DFT results

1. Ga4Sb3As7 (R3), on the lattice of Ga4Al3As7: r2SCAN average distance from each atom to its closest neighbor 2.447 Å, average of the 4 shortest interatomic distances from the Sb site 2.682 Å
2. YCo2Si2 (Fmmm), on the lattice of UCo2Si2: PBEsol average distance from each atom to its closest neighbor 2.383 Å, average of the 16 shortest interatomic distances from the Y site 3.010 Å